{"compound": "ordered PbCdS1.5Te0.5", "space_group": "Cm, No. 8", "method": "DFT (r2SCAN)", "volume per atom [Å³/atom]": 25.7}